Simulation summary

Crystal  Space group  Theory  net magnetization [μB per atom]
Pt₃S₂  Pnnm, No. 58  r2SCAN+rVV10  0.00
orthorhombic Ni₄B₃  -  DFT-r2SCAN  0.00